Simulation summary

| Compound | Functional | Isotropic hyperfine coupling of ¹³C at C1 [MHz] | Mean number of nuclear memory spins per centre | T2,Ramsey [µs] | Transverse relaxation time T2 [ms] |
|---|---|---|---|---|---|
| NV⁻ + Si(side) in a diamond host with lattice strain (+1%, +1%, 0%) and isotopic fractions ¹³C = 0.7% and ²⁹Si = 10% | PBE (216 sites) and PyCCE | 123 | 0.322 | 2.60 | 1.42 |